First-principles data

Within r2SCAN, CoGe (cobalt monogermanide) (P6$_3$/mcm, #193) (non-spin-polarized) is found to have an enthalpy of formation of -0.07 eV atom⁻¹.
ScNbSi (P4/nmm, #129) was studied in r2SCAN, where its enthalpy of formation equals -0.69 eV atom⁻¹.
LiAlSn2S4 (P-1) was studied in HSE06+D3, where its enthalpy of formation equals -0.92 eV atom⁻¹.
Within HSE06+D3, Cs$_6$Sb$_2$Se$_7$ (P$\bar{1}$, #2) is found to have an enthalpy of formation of -1.06 eV atom⁻¹.